{"compound": "Y₃N", "space_group": "No. 164", "method": "r2SCAN meta-GGA", "E_form [eV atom⁻¹]": -0.88}
{"compound": "ZnTe", "space_group": "P4/nmm", "method": "r²SCAN+rVV10", "bulk modulus B0 [GPa]": 22, "experiment": "ZnTe (cubic ZnS type, F-43m): bulk modulus = 51 GPa (mean cation polyhedral modulus, equals crystal's by symmetry)"}
{"compound": "IrBiYSe₅", "space_group": "No. 2", "method": "r²SCAN+rVV10", "E_form [eV atom⁻¹]": -0.91}
{"compound": "NiCsO₂", "space_group": "No. 122", "method": "r²SCAN+U", "magnetic moment [μ_B/atom]": 0.00}
{"compound": "IrFeY", "space_group": "No. 63", "method": "r2SCAN meta-GGA", "E_form [eV atom⁻¹]": -0.55}
{"compound": "ZnCo₂Fe₂Nb₂Ti", "space_group": "No. 115", "method": "r2SCAN meta-GGA", "calculated bandgap [eV]": 0.00}
{"compound": "TiZrAu₂O₅", "space_group": "No. 166", "method": "r²SCAN+U", "cell volume per atom [Å³/atom]": 15.3}
{"compound": "Cu2Al2O5", "space_group": "R-3m", "method": "r2SCAN meta-GGA", "density [g cm⁻³]": 4.75, "signed distance to the hull of all other phases (positive above) [meV atom⁻¹]": 236, "E_coh per atom [eV atom⁻¹]": 5.19, "DOS at the Fermi level [per eV per atom]": 0.13}
{"compound": "FeMnGe₂", "space_group": "No. 8", "method": "r2SCAN meta-GGA", "largest atomic magnetic moment [Bohr magnetons]": 3.15, "saturation magnetization [T]": 0.00, "magnitude of the spin polarization at the Fermi level [%]": 0.00, "E(lowest non-FM order) − E(FM) [meV per magnetic atom]": -20}
{"compound": "Cu₂MgSb₂", "space_group": "No. 115", "method": "r²SCAN+rVV10", "magnetic moment [μ_B/atom]": 0.00}
{"compound": "AlHfC", "space_group": "No. 186", "method": "r2SCAN meta-GGA", "cell volume per atom [Å³/atom]": 13.7}
{"compound": "MoMg₂O₅", "space_group": "No. 2", "method": "r²SCAN+U", "magnetic moment [μ_B/atom]": 0.00}
{"compound": "TaCsS₄", "space_group": "No. 8", "system": "start: r²SCAN", "method": "GW (G0W0 from r²SCAN)", "calculated bandgap [eV]": 2.91}
{"compound": "ZnPbO₃", "space_group": "No. 148", "method": "HSE06 hybrid DFT", "calculated minimum vertical gap between the valence and conduction bands [eV]": 1.39}
{"compound": "VSc₂Te₅", "space_group": "No. 12", "method": "r²SCAN+rVV10", "remark": "the magnetic order is undecided", "magnetic moment [μ_B/atom]": 0.18}
{"compound": "SnMgAg₂S₄(001) surface", "space_group": "No. 111", "method": "r2SCAN meta-GGA", "surface energy γ [J/m^2]": 0.31}
{"compound": "FeSb3O6", "space_group": "Pc", "method": "r²SCAN+U+rVV10", "cell volume per atom [Å³/atom]": 14.8}
{"compound": "MnAcLa₂PO₃Se", "space_group": "No. 129", "method": "HSE06 hybrid DFT", "calculated minimum vertical gap between the valence and conduction bands [eV]": 1.87, "density [g cm⁻³]": 6.52, "signed distance to the hull of all other phases (positive above) [meV atom⁻¹]": 10}
{"compound": "CsSc3In3(NO2)F20", "space_group": "P-1", "system": "start: HSE06", "method": "G0W0 from HSE06", "lowest direct QP gap from one-shot GW starting from HSE06 [eV]": 9.27, "Eg^dir − Eg (HSE06+G0W0) [eV]": 0.04}
{"compound": "Ni₄SrSi", "space_group": "No. 143", "method": "r2SCAN meta-GGA", "cell volume per atom [Å³/atom]": 16.0}
{"compound": "CuHfTaTe5", "space_group": "C2/m", "system": "no spin", "method": "r²SCAN+rVV10", "E_form [eV atom⁻¹]": -0.54}
{"compound": "VZn₃O₅", "space_group": "No. 31", "method": "r²SCAN+U+rVV10", "density [g cm⁻³]": 4.69, "signed distance to the hull of all other phases (positive above) [meV atom⁻¹]": 81}
{"compound": "SnRh₂ZnO₆", "space_group": "No. 164", "method": "r²SCAN+rVV10", "E_form [eV atom⁻¹]": -1.16}
{"compound": "Y₂SrSe₄", "space_group": "No. 12", "method": "r2SCAN meta-GGA", "cell volume per atom [Å³/atom]": 30.8}
{"compound": "CdNa₄O₃", "space_group": "No. 9", "method": "r²SCAN+rVV10", "magnetic moment [μ_B/atom]": 0.00}
{"compound": "Nb₆BaK₅O₁₈", "space_group": "No. 123", "method": "r2SCAN meta-GGA", "magnetic moment [μ_B/atom]": 0.00}
{"compound": "InWBa₃P₄", "space_group": "No. 15", "method": "r2SCAN meta-GGA", "E_form [eV atom⁻¹]": -0.94}
{"compound": "In₂Fe₄NaSbO₁₂", "space_group": "No. 146", "method": "r²SCAN+U", "magnetic moment [μ_B/atom]": 0.00}
{"compound": "ordered AgThNTe₀.₅Se₀.₅", "space_group": "No. 129", "method": "r2SCAN meta-GGA", "E_form [eV atom⁻¹]": -1.39}
{"compound": "GaNiO₃", "space_group": "No. 11", "method": "r²SCAN+U", "E_form [eV atom⁻¹]": -1.58}
{"compound": "Co₂Sb₂Se₅", "space_group": "No. 11", "method": "r²SCAN+rVV10", "magnetic moment [μ_B/atom]": 0.00}
{"compound": "K₄BN₂Cl", "space_group": "No. 11", "method": "r2SCAN meta-GGA", "magnetic moment [μ_B/atom]": 0.00}